dissociation of adsorbed Ru(cyclo[CCHCHCHCH])(C2H5)(CO)2 into Ru(C2H5)(CO)2* and cyclo[CCHCHCHCH]* on Ru(10-11) by r2SCAN+rVV10//rev-vdW-DF2 (remark: the same calculation in rev-vdW-DF2 missed its lab check; a ligand is bound by another atom than usual; an adsorbate's ring lies on the surface, and has nearly left its metal) → activation barrier relative to the adsorbed reactant 0.95 eV